At the r2SCAN level, Ca2Pd2Cd(11-1) surface in C2/c, #15 shows a work function of 3.1 eV. At the r2SCAN level, the (211) surface of TaW in Pm-3m shows a work function of 4.1 eV. At the r2SCAN level, Pr2Pd3Ge5(010) surface in Ibam, #72 shows a work function of 4.2 eV. According to r2SCAN, the (301) surface of Tc8Co in I4/mmm has a work function of 4.9 eV. At the PBEsol level, Ti2NbSb(001) surface in P4/mmm, #123 shows a work function of 4.9 eV. At the r2SCAN level, molybdenum borocarbide(101) surface in Cmcm, #63 shows a work function of 4.5 eV. According to r2SCAN, Ti5P3(010) surface in Pnma, #62 has a work function of 4.0 eV. According to r2SCAN, the (111) surface of TaMo2B2 in P4/mbm has a work function of 4.7 eV. At the r2SCAN level, TiTaN2(210) surface in P4/mmm, #123 shows a work function of 3.0 eV. According to PBEsol, Pr2Pt2In(210) surface in P4/mbm, #127 has a work function of 3.9 eV. At the r2SCAN level, VWNi6(112) surface in P4/mmm, #123 shows a work function of 5.0 eV. According to r2SCAN, Dy2Cr2Fe12Al3(10-10) surface in R-3m, #166 has a work function of 3.9 eV. According to r2SCAN, vanadium(411) surface in Im-3m, #229 has a work function of 3.8 eV. As measured, V (Im-3m) has a work function of 4.12 eV (thermionic). At the r2SCAN level, Mo4FeB3(310) surface in I4/mcm, #140 shows a work function of 4.4 eV. According to r2SCAN, Hf4GaC3(10-12) surface in P6_3/mmc, #194 has a work function of 3.6 eV. At the r2SCAN level, PrNi2Sn2(103) surface in I4/mmm, #139 (non-spin-polarized) shows a work function of 4.1 eV.